Simulation summary

According to r²SCAN+rVV10, a surface Pt atom (bonded to 9 Pt, and to C of the adsorbate; 1.0 Å below the adsorbate-free surface's top heavy atom; one of 2 alike) beside the adsorbed product of the step RuCp2 → Ru(C5H5)* + C5H5* on Pt(111), with a quarter layer of O in fcc hollows (2×2) (coverage 0.94 per nm²) (remark: the program warned about the relaxation's electronic state; the product may have lower forms) has a shortest bond length Pt-Pt of 2.71 Å, a longest bond length Pt-Pt of 2.93 Å and a bond length Pt-C (to the adsorbate) of 2.14 Å.